First-principles data

NH2/NH-terminated β-Si3N4(0001) (6.0 NH2 nm⁻², 6.0 NH nm⁻²), band of the symmetric Si-N stretch of N bonded to Hf and two Si (one mode per cell) at the reacting site after the step N-HfCl(NH2)2* + NH3 → N-Hf(NH2)3* + HCl (earlier: HfCl4 binds at N-H and loses Cl as HCl, then NH3 replaces the grafted group's Cl with NH2, releasing HCl (twice)), computational cell 1.5 nm² in area / GGA-PBEsol (remark: such values missed their lab check in r2SCAN+rVV10; the product may have lower forms; less sure, as it couples to atoms that were held) / harmonic vibrational frequency 815 1/cm
rutile GeO2 in P42/mnm, Tc on Ge's site, in its lowest form at each charge / DD-r2SCAN (remark: the supercell may bias an open shell's anisotropy; not checked against measurements) / lowest principal value of the elastic dipole tensor for q = +2, E_F = E_VBM (positive = expansive) 4.1 eV / middle eigenvalue of the elastic dipole tensor, charge state +2, E_F at the valence band maximum (positive for lattice expansion) 11.1 eV / P_1 in the +2 charge state for E_F = E_v (elastic dipole principal values ordered P_1 ≥ P_2 ≥ P_3, positive for dilatation of the crystal) 12.7 eV
wurtzite AlN, complex formed by hafnium substituting for aluminum and sulfur substituting for nitrogen (Hf_Al–S_N), charge +1, spin 1/2, about Cs symmetry, nucleus: Hf with 4 N at 2.03 to 2.40 Å and 1 S at 2.41 Å, part of the defect and with the most spin / DD-PBE0 on HSE06 geometries (remark: hardly checked against measurements for such a metal; the orbital term is left out, and may be large; the isotropic part lacks core polarization) / ¹⁷⁷Hf isotropic hyperfine parameter a_iso -44.0 MHz / ¹⁷⁷Hf anisotropic hyperfine parameter b (A∥ = a + 2b) -11.9 MHz
zinc-blende GaAs in F-43m, complex formed by nitrogen substituting for arsenic and silicon substituting for gallium (N_As–Si_Ga), charge 0, spin 1/2, about Cs symmetry, nucleus: Ga with 4 As at 2.44 to 2.51 Å, 4.3 Å from the atom with the most spin, mean of 2 alike / PBEsol on HSE06 geometries (remark: this charge is never the stable one; probably depends on the cell's size; rough, as it's sensitive to the k-mesh; the isotropic part lacks core polarization) / A_iso(⁶⁹Ga) 197 MHz / ⁶⁹Ga anisotropic hyperfine parameter b (A∥ = a + 2b) 3.73 MHz
TaB2 in P6/mmm, rhodium diffusion by exchange with a vacancy, substituting for Ta, as a complex with a vacant Ta site / optB86b-vdW on r2SCAN geometries (remark: not checked against measurements) / solute–vacancy binding energy (positive = attractive) -0.02 eV
polar Pca2₁ phase of HfO2 with 6.25 cat.% Y and compensating vacancies on 1.56% of O sites, epitaxial constraint: polar phase (001), biaxial strain -1%, orientation of lowest energy for this phase, 1 SQS, Hf30Y2O63 / r2SCAN+rVV10 / cell volume normalised by the number of cation sites 33.03 Å^3 / mean of the two in-plane normal stresses (positive in tension) -4.8 GPa
gaseous GaCp3, name: tris(cyclopentadienyl)gallium / PBE0-D3(BJ)//ωB97X-D3(BJ) (remark: not checked against measurements) / first vertical ionization energy 7.74 eV / AIE (cation rearranges) 7.41 eV / EA (adiabatic) 0.85 eV / anion vertical detachment energy 1.79 eV
Ge(100)(2×1) with two H atoms per dimer (one on each Ge), etch step (*Ge)Ge(OH)3 + H2O(g) + NH3(g) → *GeH + Ge(OH)4(g) + NH3(g) (H2O breaking the last Ge-Ge back bond, with NH3 as the proton's relay; once the site has reacted with 2 H2O), simulation box with 1.28 nm² in-plane area / HSE06-D3(BJ)//r2SCAN+rVV10 with a ωB97M-V cluster correction (remark: not checked against measurements; may include the relief of strain in an etched pit) / energy of reaction for infinitely separated reactants and products 0.26 eV / adsorbed product complex energy with respect to the isolated reactants -0.41 eV / energy required to desorb both gaseous products 0.67 eV